First-principles data

* the first transition state in the aqueous cleavage of the Si-N bond of Si(OH)3-NHSiH3 (a cluster model of silicon nitride) by HF, 6 further explicit waters, etchant at 1 mol/L, associative path; at this point: Si-F forms: ωB97M-V/SMD//B3LYP-D4 Si–N(leaving group) Wiberg bond index 0.52, partial charge on the central Si from IAO population analysis 1.87 e, leaving-nitrogen IAO charge -0.95 e, WBI of the forming Si–F bond 0.17